Tl$_{2}$SnF$_{2}$Cl$_{4}$ (C2/m), -2% isotropic strain within the (001) plane; r²SCAN+rVV10; maximum first-shell bond length around thallium: 2.928 Å; perpendicular strain ε$_{⊥}$ along the (001) normal: 2.195 %
KTlO (C2/m), -1.2% strain applied along the [010] axis; GGA-PBEsol; maximum first-shell bond length around thallium: 2.413 Å; average strain perpendicular to the loading direction: 0.295 %
KTlAu$_{2}$I$_{4}$ (I222); HSE; maximum first-shell bond length around thallium: 4.558 Å